DFT results

Compound  Symmetry  Functional  Optical reflectivity R at 450 nm [%]  Optical reflectivity R at 550 nm [%]  Optical reflectivity R at 633 nm [%]  Optical reflectivity R at 650 nm [%]
BaVN3  P21/m  r2SCAN  36  31  38  40
Sc2HfNi4Ge2Si2  Immm  r2SCAN  46  49  48  48
Y3Pt2Zn9  Immm  r2SCAN  53  59  63  64
Cu3Au4Al2  C2/m  r2SCAN  53  64  72  75
Mn2PtAl  I-4m2  r2SCAN  48  55  55  54
HfTi2Mo  P4/mmm  r2SCAN  53  54  58  59
Nb5Rh6Ga  Immm  r2SCAN  57  57  60  60
Sc2Ag4In3  P-3m1  r2SCAN  52  56  56  57
TiTaMoRu  P4mm  r2SCAN  55  59  62  61
Ti2RhPd5  Pbam  r2SCAN  62  67  66  66
Y3PtIn3Sn2  P-62m  r2SCAN  52  53  52  52
SrPd2In2  C2/m  r2SCAN  49  64  69  69
CaMg2Pd3  P4/mmm  r2SCAN  55  63  67  68
Ta2Ru3Pd3  Pmmm  r2SCAN  62  62  62  62
BaNi5P2  Immm  r2SCAN  45  49  50  50
LaCo3Ga2  P6/mmm  r2SCAN  49  57  56  57
YMgPt4Si2  Amm2  r2SCAN  44  45  51  51
Nb4SiBi2  I4/mcm  r2SCAN  49  53  52  52
Ba3SrPd8  R3m  r2SCAN  43  52  54  54
Pd2Pt3Cu2  C2/m  r2SCAN  65  70  73  73
MoMn2GaN  P4/mmm  r2SCAN  50  52  54  54
TbCo4B  P6/mmm  r2SCAN  53  58  61  62
La5Mg  P4/mmm  r2SCAN  67  62  63  64
Ta2Ni3Al  P63/mmc  r2SCAN  59  59  56  56
antiperovskite Mn3RhN  -  r2SCAN  51  53  52  52
CaZrSb  P4/nmm  r²SCAN+rVV10  39  36  34  38
TaAs  P-6m2  r2SCAN  45  49  51  51
Zr2Zn2Ga  P4/mbm  r2SCAN  50  54  53  54
Ba2Au4Ga3Bi  P-4m2  r2SCAN  59  61  64  64
Ti4NbIn3  I4/mmm  r2SCAN  49  57  57  57
B2 PrZn  -  r2SCAN  54  55  56  57
BaCu3Se3  Pm-3n  r2SCAN  31  21  14  13